First-principles data

Q: What does PBE0 give for In3P2Bi [I-4m2]?
A: The computed E_gap is 0.3 eV.

Task: estimate the PBEsol+DMFT result for MnCo2Ga3 [P4/mmm].
Answer: long-time d-shell moment in the paramagnet (maximum over sites) 2.375 Bohr magnetons and largest instantaneous d-shell magnetic moment 2.856 Bohr magnetons

Q: What does PET-MAD-S 1.6 (machine-learned potential) give for PbSi3Ge4 [R3m] (biaxially strained by -2.25% in the (0001) plane, cell otherwise fixed)?
A: The lowest optical-branch frequency at the BZ center (negative for an imaginary mode) is 32.08 cm-1.

Task: estimate the r2SCAN+SOC result for CsPSSe2 [Immm].
Answer: average volume per atom 34 Å^3/atom

Q: What does HISS+SOC give for PbSn3Co2 [Fmm2]?
A: The average volume per atom is 18 Å^3/atom.

Task: estimate the DFT-PBEsol result for BiSbSe3 [P21/m].
Answer: lowest optical-branch frequency at the BZ center (negative for an imaginary mode) 29.74 cm-1

Q: What does SevenNet-0 (machine-learned potential) give for GdKO2 [R-3m]?
A: The average volume per atom is 20 Å^3/atom.

Task: estimate the hybrid DFT (HSE06) result for Zn3Cd4S6Se [R3m].
Answer: unit-cell parameter a 4.034 angstrom, lattice constant c 70.07 angstrom, crystallographic density D_x 4.627 g/cc, mean nearest-neighbour distance 2.446 angstrom, shortest center-to-vertex distance in the Zn coordination polyhedron 2.340 angstrom and first-shell Zn bond distance (max.) 2.457 angstrom

Task: estimate the DFT-PBEsol result for MnTi3Ta2 [R-3m] (remark: without LO-TO splitting).
Answer: maximum zone-center phonon frequency (no LO-TO splitting) 373 cm-1

Task: estimate the DFT (r2SCAN) result for ordered Ti2BiSb2.5As0.5 [Amm2] (biaxially strained by +2.4% in the (010) plane, cell otherwise fixed).
Answer: mean nearest-neighbour distance 2.897 angstrom, shortest center-to-vertex distance in the Bi coordination polyhedron 2.882 angstrom and first-shell Bi bond distance (max.) 3.031 angstrom

Task: estimate the DFT (r2SCAN) result for AlB2-type MgB2 [P6/mmm] (sheared by +4.5% between the [1-100] and [11-20] axes).
Answer: electronic density of states near the Fermi level (within about 0.2 eV) 0.214 states/eV per atom, ⟨v_F⟩ 8.771 10⁵ m/s, ΔE vs. the undeformed cell 11.55 meV atom⁻¹ and shear stress 8.521 GPa

Q: What does DFT (r2SCAN) give for ordered AlP0.25As0.75 [Pmm2] (-1.5% uniaxial deformation along [001])?
A: The first-shell As bond distance (max.) is 2.459 angstrom and the average strain perpendicular to the loading direction is 0.495 %.

Q: What does DFT-PBEsol give for ordered Mg0.4Cd0.2Zn0.4Se [R3m] (ε_biax = +0.5% in the (0001) plane)?
A: The computed lowest direct band-gap energy E_dir is 1.093 eV.

Task: estimate the DFT (r2SCAN) result for MgCaBaTe3 [Cmcm] (ε_biax = -3% in the (100) plane).
Answer: computed lowest direct band-gap energy E_dir 1.848 eV

Task: estimate the r2SCAN+SOC result for ZnPtSr2 [Amm2].
Answer: average volume per atom 29 Å^3/atom

Q: What does GW (G0W0@r2SCAN) give for Zn3SSe2 [I-4m2] (ε_biax = +2.4% in the (001) plane)?
A: The computed lowest direct band-gap energy E_dir is 2.644 eV.